First-principles data

Calculations on the formation of CN* and H* from HCN* on the Al/Ni-terminated NiAl(110) slab with Al(CH₃) preadsorbed at a surface density of 7.5 nm⁻² (supercell area of 0.94 nm²) with r2SCAN+rVV10//rev-vdW-DF2 (remark: the same calculation in rev-vdW-DF2 missed its lab check on clean surfaces' barriers; the barrier may be too high, as the path starts above the reactants' lowest state; the saddle has no imaginary mode on a rigid slab; the layer rearranges into a higher form than its reference, and a lower one may exist) yield an energy of the transition state relative to the gas-phase reactant of 1.45 eV and an energy of the transition state less that on the clean surface, both relative to the gas of 1.88 eV.
With r2SCAN+rVV10//rev-vdW-DF2, we obtain for the reaction Ru(Me-amd)2(CO)2* → Ru(CH3NC(CH3)NCH2)(Me-amd)(CO)2* + H* on Ru(0001) precovered with 10.1 H per nm² (1.59 nm² cell, Me-amd: N,N'-dimethylacetamidinate) (remark: the same calculation in rev-vdW-DF2 missed its lab check on clean surfaces' barriers; the search may have missed a lower arrangement of the layer; any barrier to entering the layer is left out) an energy of the transition state relative to the gas-phase reactant of -2.73 eV.
Calculations on the reaction HCOOH* → CHOH* + O* on Rh(211) precovered with 1.7 hfac per nm² (1.78 nm² cell, hfac: hexafluoroacetylacetonate) with rev-vdW-DF2 (remark: this method missed its lab check on clean surfaces' barriers; the search may have missed a lower arrangement of the layer; any barrier to entering the layer is left out) yield an energy of the transition state relative to the gas-phase reactant of -0.02 eV.
Calculations on the reaction CH3OH* → CH2OH* + H* on Ir(111) precovered with 3.9 F per nm² (1.03 nm² cell) with r2SCAN+rVV10//rev-vdW-DF2 (remark: the same calculation in rev-vdW-DF2 missed its lab check on clean surfaces' barriers; any barrier to entering the layer is left out) yield an energy of the transition state relative to the gas-phase reactant of -1.07 eV.
Calculations on the surface reaction cyclo[CH₂CH₂CH₂CH₂CHCH]* → cyclo[CH₂CH₂CH₂CHCHCH]* + H* over the Si-terminated (110) plane of Mo₃Si with RPBE//rev-vdW-DF2 yield an energy of the transition state relative to the gas-phase reactant of 1.15 eV.
Calculations on the reaction MoCp(CO)2(NO)* → MoCp(CO)2* + NO* on Mo(110) precovered with 11.4 H per nm² (supercell area of 1.75 nm²) with RPBE//rev-vdW-DF2 (remark: only an estimate, as no saddle converged) yield an energy of the transition state relative to the gas-phase reactant of -1.89 eV and an energy of the transition state less that on the clean surface, both relative to the gas of 1.06 eV.
Calculations on the transfer of one CH₃CH(CH₂)CH₃ group from adsorbed Al(CH₃CH(CH₂)CH₃)2(acac) to the Al/Ir-terminated IrAl(110) surface to leave adsorbed Al(CH₃CH(CH₂)CH₃)(acac) (acac: acetylacetonate) with RPBE//rev-vdW-DF2 (remark: DFT didn't follow the whole path) yield an energy of the transition state relative to the gas-phase reactant of 1.48 eV.
With rev-vdW-DF2, we obtain for the reaction CH2NH* → CH2* + NH* on Si-terminated C49-TiSi2(021) (axes a < c < b) (remark: this method missed its lab check) an energy of the transition state relative to the gas-phase reactant of -1.14 eV.